DFT results

formula & functional & resistance-area product [fΩ m²] \\
\hline
Σ27(115) GB in Ir & LDA (SIESTA, unrelaxed, basis: double-ζ polarised) & 0.5779 \\
Mo Σ5(310) grain boundary with C at interstitial site 1 & LDA (CP2K, unrelaxed, basis: double-ζ polarised) & 1.208 \\
Cu Σ5(210) grain boundary with S at interstitial site 1 & r2SCAN (our DFT code, on a learned potential's structure) & 0.8525 \\
a Σ9(114) grain boundary in Cu with O in hole 1 & LDA (CP2K, unrelaxed, minimal basis) & 0.4994 \\
(10$\bar{1}$4) GB in Ru (model 2) & LDA (SIESTA, unrelaxed, basis: double-ζ polarised) & 0.5093 \\
Σ3(112) grain boundary in molybdenum with oxygen segregated to interstitial site 2, in a 3-fold cell & r2SCAN (CP2K, on a learned potential's structure) & 0.8222 \\
a Σ5(310) grain boundary in W with H in hole 1, in a 2-fold cell & r2SCAN (our DFT code, on a learned potential's structure) & 1.121 \\
Ru (10$\bar{1}$1) GB + C interstitial (site #1) & LDA (SIESTA, on a learned potential's structure, single-ζ) & 0.6212 \\